DFT results

Nb5TiSb2 (P-4m2, tetragonal)
functional: MACE-MPA-0 (machine-learned potential)
lowest optical phonon at the zone centre (negative if imaginary): 102.2 cm⁻¹

SnZn3S4 (I-42m, tetragonal)
functional: HSE06
calculated band gap: 1.7 eV